| Formula | Space group | Case | Theory | Remark | Result |
|---|---|---|---|---|---|
| Ba₂O₆SnTi | Amm2, no. 38 | in the Pb₂SnTiO₆ lattice | PBE | without LO-TO splitting | highest optical phonon frequency at Γ 704 cm^-1 |
| BaEu₃O₄ | Pm-3m, no. 221 | - | HSE06 | - | maximum atom-resolved spin moment 6.799 μ_B |